Computed values

formula  symmetry  case  method  density of states within about 0.4 eV of the Fermi level [states/eV per atom]
Nb3Cu  P4/nmm  point defect Cu_Nb^0 (next to 1 Cu and 13 Nb), 32-atom host supercell  r2SCAN meta-GGA  0.788